Computed values

| Formula | Symmetry | Case | Method | Remark | Isotropic part of the ⁸⁹Y hyperfine tensor [MHz] | Y-89 axial HFCC b (A∥ = a_iso + 2b) [MHz] |
|---|---|---|---|---|---|---|
| cubic Y2O3 | Ia-3 | vacancy of Y, charge +1, spin 1, on the Y site with 6 O at a mean 2.28 Å, about C1 symmetry, nucleus: Y with 6 O at 2.17 to 2.40 Å, 2.4 Å from the atom with the most spin | DD-PBE0 on HSE06 geometries | the state is in doubt; the isotropic part lacks core polarization | 1.81 | -0.29 |
| α-quartz SiO2 | - | yttrium substitutional on silicon, charge 0, spin 1/2, about C1 symmetry, nucleus: Y with 6 O at 2.02 to 2.88 Å, part of the defect, 2.59 Å from the atom with the most spin | hybrid DFT (HSE06) | the isotropic part lacks core polarization | 3.20 | -0.03 |